Crystal & Symmetry & Case & Method & Remark & Result \\
\hline
gas-phase reaction RhCp(chd) → Rh(chd) + Cp & - & chd: 1,3-cyclohexadiene & ωB97M-V//PBE0-D3(BJ) & not checked against measurements; unsure, as CCSD(T) disagrees; a structure keeps a stray imaginary mode & bond dissociation enthalpy at 298 K 435.7 kJ/mol; Gibbs energy of reaction at 298 K and 1 bar 371 kJ/mol; Gibbs energy of reaction at 500 K and 1 bar 327 kJ/mol; Gibbs energy of reaction at 700 K and 1 bar 284 kJ/mol \\
bare C54-TiSi2(001) & - & reaction MoCl5 → MoCl4* + Cl* at a full inhibitor layer of aniline (bound by aniline → C6H6N* + H*; 4.5 per nm²), 1.57 nm² cell, gas at 10 Pa & transition-state theory on rev-vdW-DF2//r2SCAN+rVV10 & not checked against measurements; from a constrained structure, not a true saddle; its electronic state is in doubt; other bonds change too; the adsorbed precursor is ionized, so this holds only at about one per cell; the inhibitors move aside, over an unknown barrier; the slab has a lower form; the top may be a constrained point on the way into the layer; with estimated vibrations & log10 of the rate constant of the reaction from the adsorbed state in s⁻¹ (400 °C) -6.7 \\
tungsten monocarbide (WC) & P-6m2 & unsupported 1.85-nm-thick nanosheet with (0001) faces, made, 13 atomic layers, symmetric W termination & r2SCAN meta-GGA & this method missed its lab check on elements' work functions & work function 5.13 eV \\
Ru(EtCp)2 adsorbed on amorphous Al2O3 with 7.2 OH per nm² & - & molecularly adsorbed at 0.45 per nm² & r2SCAN+rVV10 & not checked against measurements; one small patch, and a learned potential made the glass; the surface is metastable, as it has a lower form & adsorption energy (negative if bound) -1.10 eV \\
isolated Ge⁰–Mo⁰ atom pair & - & lowest state found, E(AB) − E(A) − E(B) & scalar-relativistic ωB97M-V & not checked against measurements & interaction energy (0.7 Å apart) 620.4 eV; interaction energy (0.8 Å apart) 373.1 eV; interaction energy (0.9 Å apart) 234.7 eV; interaction energy (1 Å apart) 150.6 eV; interaction energy (1.1 Å apart) 97.28 eV; interaction energy (1.2 Å apart) 63.20 eV \\
bixbyite indium sesquioxide & - & N–vacancy complex (N_{O}–v_{In}), minimum-energy configuration at every charge state & r2SCAN meta-GGA & not checked against measurements & relaxation volume (charge 0) 2.2 Å³ \\
amorphous InGaZnO_x (In/Ga/Zn molar ratio 1/2/1) & - & Ga atom (bonded to 4 O; 3.03 Å from the defect) at an O vacancy holding two H (charge +2; as one H on metal and a hydroxyl; the missing O was bonded to 1 In, 2 Ga and 1 Zn; nearest metals Zn at 1.8 Å, In at 2.0 Å, Ga at 2.4 Å, Ga at 2.8 Å and Ga at 3.2 Å) & r2SCAN meta-GGA & such values missed their lab check; a learned potential made the glass; includes a lasting rearrangement of the glass & quadrupole coupling C_Q of ⁷¹Ga 15.3 MHz; field-gradient asymmetry η 0.72 \\
cyclo[C(C(C)(CH3))CCC(C)CHCH]/Ru(0001) adsorption system & - & - & optB88-vdW//rev-vdW-DF2 & the same calculation in rev-vdW-DF2 missed its lab check & formation energy (against CH4(g) and H2(g)) 10.60 eV \\
one O2 molecule on free-standing monolayer 1H-MoS2 with one S vacancy in the upper face & - & - & RPBE-D3(0) on r2SCAN+rVV10 geometries & r2SCAN+rVV10 missed its lab check on the few such cases measured; the molecule can also react with the sheet & adsorption energy (in its physisorption well on the upper side, negative if bound) -0.137 eV \\
gas-phase reaction Ru(cymene)(chd) → Ru(chd) + cymene & - & chd: 1,3-cyclohexadiene, cymene: p-cymene & a collision-limit estimate on r2SCAN-D4//PBE0-D3(BJ) with Lindemann falloff & not checked against measurements & log10 of an upper bound on the rate constant in s⁻¹ (300 °C, in 100 Pa of N2) -8.2 \\
am-InGaZnO4 with a surface OH concentration of 6.9 per nm² & - & surface O atom (bonded to H and Ga, and to In of the adsorbate; 0.4 Å below the adsorbate-free surface's top heavy atom) beside intact adsorbed InCp, at a coverage of 0.86/nm² & r2SCAN ΔSCF on r2SCAN+rVV10 geometries & its lab check passed, but had no case like this; one small patch, and a learned potential made the glass; the surface is metastable, as it has a lower form; partly dissociated, with a bond stretched by over 18% & core-level O 1s binding energy (from the vacuum level of the adsorbate-free surface, calibrated to one measured line) 536.85 eV; core-level O 1s binding-energy shift (relative to the substrate's own line) 2.30 eV; initial-state part of the O 1s shift (relative to the substrate's own line) 1.12 eV; final-state (screening) part of the O 1s shift (relative to the substrate's own line) 1.18 eV \\
Mo(110) with adsorbed Si(CH3)3 & - & - & r2SCAN+rVV10//rev-vdW-DF2 & the same calculation in rev-vdW-DF2 missed its lab check & formation energy (against CH4(g), SiH4(g) and H2(g)) -0.64 eV \\